First-principles data

We ran r²SCAN on rhombohedral In2SbP (R3m, #160) and found that its mean free path above which phonons carry half of the heat at 300 K (Boltzmann transport, r²SCAN) is 183.4 nm, its four-phonon scattering rate of heat-carrying phonons normalized to their total rate at 300 K (Boltzmann equation, r2SCAN functional) is 17.7 % and its relative increase in r²SCAN κ_lat at T = 300 K on removing phonon-isotope scattering is 0.47 %.
We ran r²SCAN on trigonal Ca2YbO3 (P-3m1, #164) and found that its mean free path above which phonons carry half of the heat at 300 K (Boltzmann transport, r²SCAN) is 16.5 nm and its four-phonon scattering rate of heat-carrying phonons normalized to their total rate at 300 K (Boltzmann equation, r2SCAN functional) is 7.5 %.
When orthorhombic In2Ga3As3S3 (Pmm2, #25) is calculated with r²SCAN, the mean free path above which phonons carry half of the heat at 300 K (Boltzmann transport, r²SCAN) is 65.4 nm, the isotopically pure average lattice thermal conductivity at 300 K (r2SCAN, BTE) is 5.55 W/m-K and the four-phonon scattering rate of heat-carrying phonons normalized to their total rate at 300 K (Boltzmann equation, r2SCAN functional) is 27.0 %.
We ran r²SCAN on monoclinic InSbSe4 (P2/m, #10) and found that its mean free path above which phonons carry half of the heat at 300 K (Boltzmann transport, r²SCAN) is 29.0 nm and its four-phonon scattering rate of heat-carrying phonons normalized to their total rate at 300 K (Boltzmann equation, r2SCAN functional) is 5.5 %.
We ran r²SCAN on CrNbO4 (C2/m) and found that its mean free path above which phonons carry half of the heat at 300 K (Boltzmann transport, r²SCAN) is 87.6 nm and its four-phonon scattering rate of heat-carrying phonons normalized to their total rate at 300 K (Boltzmann equation, r2SCAN functional) is 3.5 %.
We ran r²SCAN on triclinic CaGd4O7 (P-1, #2) and found that its mean free path above which phonons carry half of the heat at 300 K (Boltzmann transport, r²SCAN) is 39.6 nm and its four-phonon scattering rate of heat-carrying phonons normalized to their total rate at 300 K (Boltzmann equation, r2SCAN functional) is 6.5 %.
When AgIn3Sb2Se2 (P-4m2) is calculated with r²SCAN+rVV10, the mean free path above which phonons carry half of the heat at 300 K (Boltzmann transport, r²SCAN) is 12.8 nm and the four-phonon scattering rate of heat-carrying phonons normalized to their total rate at 300 K (Boltzmann equation, r2SCAN functional) is 38.5 %.
When CaSe3O8 (C2/c) is calculated with r²SCAN+rVV10, the mean free path above which phonons carry half of the heat at 300 K (Boltzmann transport, r²SCAN) is 20.1 nm and the four-phonon scattering rate of heat-carrying phonons normalized to their total rate at 300 K (Boltzmann equation, r2SCAN functional) is 5.0 %.